| Formula | Symmetry | System | Method | Remark | Result |
|---|---|---|---|---|---|
| monoclinic (VO)₂(SeO₃)₃ | #14 | neutral point defect v_Se, site 4e at 0.3 0.14 0.46, Se-rich | r2SCAN | - | change in net magnetisation 0.0 μB |
| orthorhombic strontium orthostannate | #64 | point defect Al_Sn | r2SCAN with HSE06 band edges | further charges may be stable | no. of unpaired e⁻ (charge 0) 1; no. of unpaired e⁻ (charge -1) 0.00 |